Computed values

transition-state theory on rev-vdW-DF2//r2SCAN+rVV10 run on methylated amorphous SiO2 as a model for SiOCH, with 2.8 Si–CH3 nm⁻² and 1.4 OH nm⁻², RuO4 adsorbed on a full inhibitor layer of HCOOH (bound by HCOOH + OH* → CHO2* + H2O; 1.4 per nm²), less one molecule per cell,, A = 1.45 nm², P = 10 Pa (remark: not checked against measurements; one patch of a glass that a learned potential made; the slab may have a lower form; with estimated vibrations) finished: log10 of the equilibrium fractional coverage by the intact molecule, ignoring reactions (250 °C) = -8.1
PBEsol ΔSCF on r2SCAN geometries run on aluminum nitride (AlN), Ga_Al–V_N complex, charge -1, atom: Ga with 3 N at 2.01 to 2.04 Å, part of the defect (remark: such values missed their lab check, which had only other elements) finished: core-level Ga 2p binding-energy shift (relative to Ga on Al's site at charge 0) = -1.34 eV
HSE06 run on monoclinic HfO2 [P21/c], interstitial Ni, charge +3, spin 1/2, about C1 symmetry finished: net spin on all the Hf atoms = 0.00 electrons, net spin on all the Ni atoms = 0.96 electrons, net spin on all the O atoms = 0.04 electrons
PBE0-D3(BJ)//ωB97X-D3(BJ) run on gas-phase dissociative ionization e⁻ + SbCl2(NHMe) → SbCl2⁺ + NHMe + 2 e⁻ (remark: not checked against measurements) finished: thermochemical threshold energy at 0 K = 10.86 eV
RPBE + transition-state theory with r2SCAN vibrations run on Al5W [P6322, hexagonal], W excess of 0.2 at.% (remark: the same calculation in r2SCAN missed its lab check on diffusion in compounds; a lower path may exist) finished: Arrhenius activation energy at 300 °C of the net-transport (not tracer) diffusivity of W (along c) = 2.90 eV, log10 of the net-transport (not tracer) diffusivity of W in cm²/s at 100 °C (along c) = -42.8, log10 of the net-transport (not tracer) diffusivity of W in cm²/s at 300 °C (along c) = -29.1, log10 of the net-transport (not tracer) diffusivity of W in cm²/s at 400 °C (along c) = -25.3
r2SCAN+rVV10 run on polar orthorhombic (Pca21) Hf0.5Zr0.5O2 with Yb on 12.5% of the cation sites and compensating vacancies on 3.12% of the O sites, 0 GPa, Hf14Zr14Yb4O62 quasirandom supercell, single configuration finished: volume per cation site = 34.01 Å³, mean polar displacement of the anions from their fluorite sites = 0.234 Å
a collision-limit estimate on ωB97M(2)//PBE0-D3(BJ) run on gas-phase reaction La(triaz)3 → La(triaz)2 + triaz, triaz: 1,3-diisopropyltriazenido (remark: not checked against measurements; the functionals disagree widely) finished: log10 of an upper bound on the high-pressure rate constant in s⁻¹ (200 °C) = -28.9, log10 of an upper bound on the high-pressure rate constant in s⁻¹ (300 °C) = -20.0, log10 of an upper bound on the high-pressure rate constant in s⁻¹ (400 °C) = -13.8
ωB97M-V/SMD//B3LYP-D4 run on Ga(OH)2(H2O)–PH2 + H3O⁺(aq) (Ga–P acid hydrolysis, GaP cluster model), explicit solvation by 3 extra waters, 1 molar etchant, hydrolytic mechanism (remark: this method missed its lab check; in ωB97M-V/SMD it lies below a neighboring minimum, so is no barrier from that side; includes the metal's uptake of water; the metal may hold too few waters) finished: Gibbs energy of the second transition state relative to the separated reactants (Ga-P breaks, 25 °C) = -3.2 kJ/mol